polar orthorhombic (Pca21) ZrO2 with N on 3.12% of the anion sites and compensating vacancies on 1.56% of the O sites, (111) film at 0% biaxial strain, Zr32O61N2 cell, uniform polarization reversal with oxygen crossing the cation planes, through Pbcm by LDA (remark: not checked against measurements) => switching barrier 149.9 meV per formula unit, energy of the reversed state relative to the start, with the dopants left in place 17.5 meV per formula unit, spontaneous polarization (half the charge switched along c) 66.5 μC/cm²
wurtzite Zn₀.₆₇Mg₀.₃₃O with 16.7% Ca on the cation sublattice, stress-free, one quasi-random Zn24Mg16Ca8O48 cell, uniform polarization reversal through the layered hexagonal structure by LDA (remark: not checked against measurements; probably an upper bound) => switching barrier 23.9 meV per formula unit
wurtzite ZnO with 25% Cd on the cation sublattice, (0001) film at +1% biaxial strain, one quasi-random Zn36Cd12O48 cell, uniform polarization reversal through the layered hexagonal structure by r2SCAN+rVV10 (remark: not checked against measurements) => switching barrier 179.9 meV per formula unit, energy of the reversed state relative to the start, with the dopants left in place 0.8 meV per formula unit, spontaneous polarization (half the charge switched along c) 74.3 μC/cm²
Pca2₁ ZrO₂ with 6.25% Ca on cation sites, compensated by vacancies on 3.12% of O sites, (001) film at +2% biaxial strain, one quasi-random Zr30Ca2O62 cell, uniform polarization reversal with oxygen crossing the cation planes, through Pbcm by HSE06 on r2SCAN+rVV10 geometries (remark: not checked against measurements; the polar phase is strongly distorted) => switching barrier 180.7 meV per formula unit
polar orthorhombic (Pca21) ZrO2 with uncompensated vacancies on 1.56% of the O sites, (111) film at 0% biaxial strain, Zr32O63 cell, uniform polarization reversal with oxygen crossing the cation planes, through Pbcm by r²SCAN (remark: not checked against measurements) => switching barrier 138.4 meV per formula unit, energy of the reversed state relative to the start, with the dopants left in place 0.0 meV per formula unit, spontaneous polarization (half the charge switched along c) 67.1 μC/cm²
w-ZnO with 2.08% Ce and 2.08% compensating vacancies on the cation sublattice, stress-free, one quasi-random Zn46CeO48 cell, uniform polarization reversal through the layered hexagonal structure by LDA (remark: not checked against measurements) => switching barrier 125.4 meV per formula unit, energy of the reversed state relative to the start, with the dopants left in place -0.1 meV per formula unit, spontaneous polarization (half the charge switched along c) 91.5 μC/cm²
wurtzite GaN with Li on 12.5% of the cation sites and Si on 25% of the cation sites, stress-free, one quasi-random Ga30Si12Li6N48 cell, uniform polarization reversal through the layered hexagonal structure by LDA (remark: not checked against measurements) => switching barrier 390.2 meV per formula unit, energy of the reversed state relative to the start, with the dopants left in place 0.0 meV per formula unit, spontaneous polarization (half the charge switched along c) 142.2 μC/cm²
(Ca, Ti)-codoped w-AlN with Ca on 8.33% and Ti on 8.33% of cation sites, (0001) film at +1% biaxial strain, one quasi-random Al40Ca4Ti4N48 cell, uniform polarization reversal through the layered hexagonal structure by r²SCAN (remark: not checked against measurements) => switching barrier 304.7 meV per formula unit, energy of the reversed state relative to the start, with the dopants left in place 15.2 meV per formula unit, spontaneous polarization (half the charge switched along c) 121.8 μC/cm²
(Zn, Sn)-codoped w-GaN with Zn on 12.5% and Sn on 12.5% of cation sites, stress-free, one quasi-random Ga36Zn6Sn6N48 cell, lowest unconstrained path found for polarization reversal in 48 formula units by r2SCAN+rVV10 (remark: not checked against measurements) => switching barrier 107.9 meV per formula unit
Hf₀.₅Zr₀.₅O₂ (polar orthorhombic, No. 29) doped with La and W on 6.25% and 3.12% of the cation sites respectively, stress-free, one quasi-random Zr15Hf14La2WO64 cell, uniform polarization reversal with the polar and spacer layers swapping roles by PBEsol (remark: not checked against measurements) => switching barrier 35.6 meV per formula unit, energy of the reversed state relative to the start, with the dopants left in place 1.9 meV per formula unit, spontaneous polarization (half the charge switched along c) 51.9 μC/cm²
cerium-doped ZrO₂ in the polar Pca2_1 phase, Ce on 12.5% of cation sites, (111) film at 0% biaxial strain, one quasi-random Zr28Ce4O64 cell, uniform polarization reversal with the polar and spacer layers swapping roles by r2SCAN+rVV10 (remark: not checked against measurements) => switching barrier 24.6 meV per formula unit, energy of the reversed state relative to the start, with the dopants left in place 5.1 meV per formula unit, spontaneous polarization (half the charge switched along c) 47.3 μC/cm², spontaneous polarization (normal to the film) 27.5 μC/cm²
Ta,N-codoped polar orthorhombic ZrO₂ (Pca2₁) with Ta on 6.25% of cation sites and N on 3.12% of anion sites, stress-free, one quasi-random Zr30Ta2O62N2 cell, uniform polarization reversal with the polar and spacer layers swapping roles by HSE06 on r2SCAN+rVV10 geometries (remark: not checked against measurements; the band's highest image may be no saddle; may be too low, as this method's own top may lie elsewhere; another path to the same state is lower) => switching barrier 36.6 meV per formula unit
wurtzite AlN with Li on 8.33% of the cation sites and Hf on 16.7% of the cation sites, stress-free, one quasi-random Al36Hf8Li4N48 cell, lowest unconstrained path found for polarization reversal in 48 formula units by LDA (remark: not checked against measurements) => switching barrier 66.6 meV per formula unit
O-deficient orthorhombic Pca2_1 HfO₂ with uncompensated vacancies on 3.12% of the O sites, (111) film at 0% biaxial strain, Hf32O62 cell, uniform polarization reversal with oxygen crossing the cation planes, through Pbcm by HSE06 on r2SCAN+rVV10 geometries (remark: not checked against measurements) => switching barrier 183.5 meV per formula unit
(In, La)-codoped w-AlN with In on 4.17% and La on 4.17% of cation sites, stress-free, one quasi-random Al44In2La2N48 cell, lowest unconstrained path found for polarization reversal in 48 formula units by LDA (remark: not checked against measurements) => switching barrier 83.4 meV per formula unit
wurtzite GaN with As on 4.17% of the anion sites, stress-free, Ga48N46As2 cell, uniform polarization reversal through the layered hexagonal structure by PBEsol (remark: not checked against measurements) => switching barrier 491.0 meV per formula unit, energy of the reversed state relative to the start, with the dopants left in place 0.0 meV per formula unit, spontaneous polarization (half the charge switched along c) 130.3 μC/cm²
polar orthorhombic (Pca21) ZrO2, (101) film at +1% biaxial strain, uniform polarization reversal through the tetragonal structure by LDA (remark: not checked against measurements) => switching barrier 34.5 meV per formula unit, spontaneous polarization (half the charge switched along c) 53.8 μC/cm²
(Ca, Si)-codoped w-AlN with Ca on 16.7% and Si on 16.7% of cation sites, (0001) film at 0% biaxial strain, one quasi-random Al32Ca8Si8N48 cell, uniform polarization reversal through the layered hexagonal structure by PBEsol (remark: not checked against measurements) => switching barrier 438.3 meV per formula unit, energy of the reversed state relative to the start, with the dopants left in place -7.7 meV per formula unit, spontaneous polarization (half the charge switched along c) 126.6 μC/cm²
N-substituted o-Hf₀.₅Zr₀.₅O₂ (Pca2₁, polar) with N on 3.12% of anion sites and compensating vacancies on 1.56% of O sites, (111) film at 0% biaxial strain, one quasi-random Hf16Zr16O61N2 cell, uniform polarization reversal through the tetragonal structure by LDA (remark: not checked against measurements) => switching barrier 43.7 meV per formula unit, energy of the reversed state relative to the start, with the dopants left in place 12.3 meV per formula unit, spontaneous polarization (half the charge switched along c) 51.9 μC/cm²
polar orthorhombic (Pca21) ZrO2 with Be on 3.12% of the cation sites and compensating vacancies on 1.56% of the O sites, (001) film at 0% biaxial strain, one quasi-random Zr31BeO63 cell, uniform polarization reversal with oxygen crossing the cation planes, through Pbcm by r2SCAN+rVV10 (remark: not checked against measurements) => switching barrier 139.0 meV per formula unit, energy of the reversed state relative to the start, with the dopants left in place 14.0 meV per formula unit, spontaneous polarization (half the charge switched along c) 70.5 μC/cm²
wurtzite Zn0.67Mg0.33O with Al on 4.17% of the cation sites and compensating vacancies on 2.08% of the cation sites, stress-free, one quasi-random Zn29Mg16Al2O48 cell, lowest unconstrained path found for polarization reversal in 48 formula units by r²SCAN (remark: not checked against measurements) => switching barrier 42.9 meV per formula unit
polar orthorhombic (Pca21) ZrO2 with Er on 6.25% of the cation sites and compensating vacancies on 1.56% of the O sites, (001) film at +2% biaxial strain, one quasi-random Zr30Er2O63 cell, lowest unconstrained path found for polarization reversal in 32 formula units by r2SCAN+rVV10 (remark: not checked against measurements; the path passes a structure below both polar states; its saddle is one of uniform reversal) => switching barrier 11.5 meV per formula unit
(Be, Zr)-codoped w-GaN with Be on 4.17% and Zr on 4.17% of cation sites, stress-free, one quasi-random Ga44Be2Zr2N48 cell, uniform polarization reversal through the layered hexagonal structure by LDA (remark: not checked against measurements) => switching barrier 423.6 meV per formula unit, energy of the reversed state relative to the start, with the dopants left in place -1.4 meV per formula unit, spontaneous polarization (half the charge switched along c) 135.2 μC/cm²
wurtzite Zn0.67Mg0.33O with Se on 8.33% of the anion sites, stress-free, one quasi-random Zn32Mg16O44Se4 cell, uniform polarization reversal through the layered hexagonal structure by LDA (remark: not checked against measurements) => switching barrier 110.8 meV per formula unit, energy of the reversed state relative to the start, with the dopants left in place 8.1 meV per formula unit, spontaneous polarization (half the charge switched along c) 80.8 μC/cm²
(Zn, Zr)-codoped w-AlN with Zn on 8.33% and Zr on 8.33% of cation sites, (0001) film at +1% biaxial strain, one quasi-random Al40Zn4Zr4N48 cell, lowest unconstrained path found for polarization reversal in 48 formula units by LDA (remark: not checked against measurements) => switching barrier 79.9 meV per formula unit
(Zn, Ti)-codoped w-GaN with Zn on 8.33% and Ti on 8.33% of cation sites, (0001) film at 0% biaxial strain, one quasi-random Ga40Zn4Ti4N48 cell, lowest unconstrained path found for polarization reversal in 48 formula units by HSE06 on r2SCAN+rVV10 geometries (remark: not checked against measurements) => switching barrier 97.4 meV per formula unit
w-ZnO with 4.17% Ce and 4.17% compensating vacancies on the cation sublattice, stress-free, one quasi-random Zn44Ce2O48 cell, uniform polarization reversal through the layered hexagonal structure by HSE06 on r2SCAN+rVV10 geometries (remark: not checked against measurements; includes an atom's hop to another site) => switching barrier 135.6 meV per formula unit
polar orthorhombic (Pca21) HfO2 with Sc on 3.12% of the cation sites and V on 3.12% of the cation sites, stress-free, one quasi-random Hf30ScVO64 cell, lowest unconstrained path found for polarization reversal in 32 formula units by PBEsol (remark: not checked against measurements) => switching barrier 49.6 meV per formula unit
Pca2₁ HfO₂ with 6.25% Ag on cation sites, compensated by vacancies on 4.69% of O sites, stress-free, one quasi-random Hf30Ag2O61 cell, lowest unconstrained path found for polarization reversal in 32 formula units by r²SCAN (remark: not checked against measurements) => switching barrier 17.9 meV per formula unit
wurtzite AlN with Ga on 12.5% of the cation sites and Gd on 12.5% of the cation sites, stress-free, one quasi-random Al36Ga6Gd6N48 cell, lowest unconstrained path found for polarization reversal in 48 formula units by r2SCAN+rVV10 (remark: not checked against measurements) => switching barrier 69.1 meV per formula unit
wurtzite AlN co-doped with Ca on 2.08% of cation sites and O on 2.08% of anion sites, stress-free, one quasi-random Al47CaN47O cell, uniform polarization reversal through the layered hexagonal structure by LDA (remark: not checked against measurements) => switching barrier 184.8 meV per formula unit, energy of the reversed state relative to the start, with the dopants left in place 0.0 meV per formula unit, spontaneous polarization (half the charge switched along c) 133.0 μC/cm²
wurtzite AlN with O on 6.25% of the anion sites and compensating vacancies on 2.08% of the cation sites, (0001) film at 0% biaxial strain, Al47N45O3 cell, lowest unconstrained path found for polarization reversal in 48 formula units by r²SCAN (remark: not checked against measurements) => switching barrier 80.5 meV per formula unit